Calculations on the neutral Fᵢ defect in FrPbCO₃F [#187] (28 atoms per supercell) with DFT-HSE06 (remark: doubtful: the k-mesh, or the interpolation on it, may be too coarse) yield a computed widest gap near the Fermi level of 4.615 eV.

With HSE06+D3, we obtain for a 2D form of InGeTe₃ [#148] (layer number N = 1) an ionization potential of 5.7 eV.

With PET-OMat-S (machine-learned potential), we obtain for Pb substituting for Te (site 4 of 5) in In7Te10 [R32] (1 in 20) a substitution energy of 1.3 eV.

With rev-vdW-DF2, we obtain for LaLu₃O₄Bi₄S₈ [#107] an energy of mixing from LuOBiS2 and LaOBiS2 in the P4/nmm structure of 5.359 meV/atom.

With DFT-r2SCAN, we obtain for the Mg_Si defect (site 3 of 3) in open-framework elemental silicon (Si24) (substitution level 1/60) (remark: doubtful: the moment doesn't fit the electron count, so bands are partly filled on this k-mesh) a net spin moment of the cell of 0.748 μB and a largest spin moment on one atom of 0.104 μB.

With DFT (LDA), we obtain for the neutral Vac_As defect (site 1 of 2) in Y₄As₃Te [#194] (relative to the pure elements, supercell of 48 atoms) (remark: doubtful: it includes the strain energy of another functional's geometry) a defect formation energy of 4.1 eV.

Calculations on Sc₃SnO [#221] with HSE03 yield a density of states within about 0.4 eV of the Fermi level of 0.832 states/eV per atom.

Calculations on the Cd_Mn defect in CrMn₂Si [#225] (substitution level 1/16) with DFT-PBEsol yield a substitution energy of 3.7 eV.

With DFT-HSE06, we obtain for the neutral In_Ga defect in ordered Hf₂In₀.₅Ga₀.₅ [#124] (relative to the pure elements, supercell of 24 atoms) (remark: doubtful: it includes the strain energy of another functional's geometry) a defect formation energy of 1.2 eV.

Calculations on the (100) face of ordered PbSe₀.₅Te₀.₅ [#141] (t_film = 15.7 Å) with DFT-HSE06 yield a mean distance to the nearest neighbour of 3.014 Å, a distance between the film's outermost nuclei of 12.88 Å and a shortest distance between two atoms of 2.922 Å.

Calculations on the (100) surface of Cu2ZnO3 [Pmmn] (5.9 Å film) with DFT-HSE06 yield a work function of 4.8 eV.

Calculations on the (001) face of phosphorus(V) bromide [#57] (t_film = 8.4 Å) with DFT-PBEsol yield a surface energy of 0.1 J/m².

With vdW-DF-cx, we obtain for a neutral Ru-on-Cu antisite (site 8 of 8) in RuNiCu8Al2 [P3m1] (36-atom cell, from the pure elements) (remark: doubtful: it includes the strain energy of another functional's geometry) a defect formation energy of 0.0 eV.

With MACE-MPA-0 (machine-learned potential), we obtain for the (001) face of ScSbO₄ [#14] (t_film = 7.9 Å) a surface energy of 1.3 J/m².

Calculations on the (101) face of RhPd₄Zn₅ [#123] (t_film = 5.9 Å) with DFT-r2SCAN yield a surface energy of 1.8 J/m².

Calculations on the Mn_Ir defect in NaBaIrH₆ [#216] (substitution level 1/4) with MS0 yield a net spin moment of the cell of 2 μB and a largest spin moment on one atom of 2.074 μB.